[PBEsol + non-self-consistent spin-orbit coupling on rescaled r2SCAN geometries] molybdenum monophosphide (space group P-6m2), unsupported (0001) film with a thickness of 4.93 nm, made, conduction along [1-100] at 300 K, 31 layers of atoms, each face ending in molybdenum (remark: not checked against measurements): ballistic electrical conductance per unit transverse length = 38.1 G₀/nm, G_ballistic/A = 0.602 ×10¹⁵ S/m², ratio of ballistic conductance per cross-sectional area to that of the bulk = 0.973, electrical conductivity normalized to the bulk value for the same constant relaxation time = 0.768
[harmonic transition-state theory on rev-vdW-DF2] C₂H₄* dissociation to 2 CH₂* on the Si termination of Mo₃Si(110) (remark: this method missed its lab check on barriers): decadic logarithm of the forward rate coefficient in s⁻¹ at 200 °C = 3.6, decadic logarithm of the forward rate coefficient in s⁻¹ at 300 °C = 5.2, decadic logarithm of the forward rate coefficient in s⁻¹ at 400 °C = 6.4, log10(k_rev/s⁻¹) at 300 °C, per site at unit coverages = 6.7, base-10 logarithm of the reactive sticking coefficient at 300 °C = -4.7